DFT results

r2SCAN+D3(BJ) run on tetragonal GeP (space group I4mm), (110) surface, 7.5 Å film finished: surface energy = 0.8 J m-2
AM05 run on O5SrTiV (space group C2/c, No. 15) finished: electronic density of states near the Fermi level (within about 0.4 eV) = 0.394 states/eV per atom, spin polarization around the Fermi energy = 60.73 %, largest local magnetic moment (spin contribution) = 0.678 μB
DFT-HSE06 run on Zn3STeSe (space group Cc) finished: mean separation ⟨d⟩ between selenium and its 4 closest neighbors = 2.480 Å, mean separation ⟨d⟩ between tellurium and its 4 closest neighbors = 2.630 Å
DFT-r2SCAN run on Ag4Cu5 (space group Cm, No. 8), Co_Cu center (site 2 of 5), 1 in every 20 substituted finished: electronic density of states near the Fermi level (within about 0.4 eV) = 0.294 states/eV per atom, spin polarization around the Fermi energy = -4.10 %, cell spin magnetic moment = 1.991 μB, largest local magnetic moment (spin contribution) = 1.956 μB